{"compound": "ordered PtGe0.25Si0.75", "space_group": "Pm", "method": "r2SCAN meta-GGA", "average DOS within approximately ±0.4 eV of the Fermi level [states/eV per atom]": 0.234}